First-principles data

| formula | space group | method | result |
|---|---|---|---|
| CaNbSbO₆ | P-31c | DFT (r2SCAN) | r.m.s. amplitude of thermal vibration of Ca along the c-axis at T = 298 K 0.081 Å; 298 K rms displacement ⟨u_⊥c²⟩^(1/2) of calcium atoms 0.096 Å; r.m.s. amplitude of thermal vibration of Nb along the c-axis at T = 298 K 0.107 Å; 298 K rms displacement ⟨u_⊥c²⟩^(1/2) of niobium atoms 0.068 Å; r.m.s. amplitude of thermal vibration of Sb along the c-axis at T = 298 K 0.081 Å; 298 K rms displacement ⟨u_⊥c²⟩^(1/2) of antimony atoms 0.066 Å |
| sodium copper manganese selenide (NaCuMnSe₂) | P3m1 | DFT (r2SCAN) | r.m.s. amplitude of thermal vibration of Se along the c-axis at T = 298 K 0.116 Å; 298 K rms displacement ⟨u_⊥c²⟩^(1/2) of selenium atoms 0.109 Å |
| Sr3SmRhO6 | R-3c | DFT (r2SCAN) | r.m.s. amplitude of thermal vibration of O along the c-axis at T = 298 K 0.075 Å; 298 K rms displacement ⟨u_⊥c²⟩^(1/2) of oxygen atoms 0.086 Å |
| terbium molybdenum boride (TbMoB₄) | Pbam | DFT (r2SCAN) | RMS atomic displacement (Tb, a axis, 298 K) 0.052 Å; rms displacement u_rms of Tb along [010] at T = 298 K 0.052 Å; r.m.s. amplitude of thermal vibration of Tb along the c-axis at T = 298 K 0.050 Å; RMS atomic displacement (Mo, a axis, 298 K) 0.043 Å; rms displacement u_rms of Mo along [010] at T = 298 K 0.043 Å; r.m.s. amplitude of thermal vibration of Mo along the c-axis at T = 298 K 0.044 Å |
| barium zinc bismuth arsenide (Ba₂ZnBiAs) | P2₁/m | r2SCAN+rVV10 | RMS atomic displacement (Bi, a axis, 298 K) 0.127 Å; rms displacement u_rms of Bi along [010] at T = 298 K 0.103 Å; r.m.s. amplitude of thermal vibration of Bi along the c-axis at T = 298 K 0.132 Å; RMS atomic displacement (As, a axis, 298 K) 0.122 Å; rms displacement u_rms of As along [010] at T = 298 K 0.109 Å; r.m.s. amplitude of thermal vibration of As along the c-axis at T = 298 K 0.124 Å |
| Ba2SrIn2As4 | C2/m | r2SCAN+rVV10 | RMS atomic displacement (In, a axis, 298 K) 0.104 Å; rms displacement u_rms of In along [010] at T = 298 K 0.101 Å; r.m.s. amplitude of thermal vibration of In along the c-axis at T = 298 K 0.116 Å; RMS atomic displacement (As, a axis, 298 K) 0.107 Å; rms displacement u_rms of As along [010] at T = 298 K 0.101 Å; r.m.s. amplitude of thermal vibration of As along the c-axis at T = 298 K 0.108 Å |
| Sr₅OSe₄ | I4 | r2SCAN+rVV10 | r.m.s. amplitude of thermal vibration of Sr along the c-axis at T = 298 K 0.101 Å; 298 K rms displacement ⟨u_⊥c²⟩^(1/2) of strontium atoms 0.109 Å; r.m.s. amplitude of thermal vibration of O along the c-axis at T = 298 K 0.112 Å; 298 K rms displacement ⟨u_⊥c²⟩^(1/2) of oxygen atoms 0.141 Å; r.m.s. amplitude of thermal vibration of Se along the c-axis at T = 298 K 0.097 Å; 298 K rms displacement ⟨u_⊥c²⟩^(1/2) of selenium atoms 0.095 Å |
| CdInSbTe | R3m | r2SCAN+rVV10 | r.m.s. amplitude of thermal vibration of Te along the c-axis at T = 298 K 0.125 Å; 298 K rms displacement ⟨u_⊥c²⟩^(1/2) of tellurium atoms 0.134 Å |
| barium calcium arsenide (BaCaAs₂) | P-6m2 | r2SCAN+rVV10 | r.m.s. amplitude of thermal vibration of Ba along the c-axis at T = 298 K 0.097 Å; 298 K rms displacement ⟨u_⊥c²⟩^(1/2) of barium atoms 0.101 Å; r.m.s. amplitude of thermal vibration of Ca along the c-axis at T = 298 K 0.102 Å; 298 K rms displacement ⟨u_⊥c²⟩^(1/2) of calcium atoms 0.098 Å; r.m.s. amplitude of thermal vibration of As along the c-axis at T = 298 K 0.096 Å; 298 K rms displacement ⟨u_⊥c²⟩^(1/2) of arsenic atoms 0.105 Å |
| platinum sulfide (PtS₂) | R-3m | r2SCAN+rVV10 | r.m.s. amplitude of thermal vibration of Pt along the c-axis at T = 298 K 0.118 Å; 298 K rms displacement ⟨u_⊥c²⟩^(1/2) of platinum atoms 0.062 Å; r.m.s. amplitude of thermal vibration of S along the c-axis at T = 298 K 0.120 Å; 298 K rms displacement ⟨u_⊥c²⟩^(1/2) of sulfur atoms 0.079 Å |
| VOBr | Pmmn | r2SCAN+U+rVV10 | RMS atomic displacement (V, a axis, 298 K) 0.069 Å; rms displacement u_rms of V along [010] at T = 298 K 0.063 Å; r.m.s. amplitude of thermal vibration of V along the c-axis at T = 298 K 0.099 Å; RMS atomic displacement (O, a axis, 298 K) 0.077 Å; rms displacement u_rms of O along [010] at T = 298 K 0.064 Å; r.m.s. amplitude of thermal vibration of O along the c-axis at T = 298 K 0.106 Å |
| magnesium zirconium oxide (MgZr₄O₉) | C2/m | DFT (r2SCAN) | RMS atomic displacement (O, a axis, 298 K) 0.073 Å; rms displacement u_rms of O along [010] at T = 298 K 0.074 Å; r.m.s. amplitude of thermal vibration of O along the c-axis at T = 298 K 0.070 Å |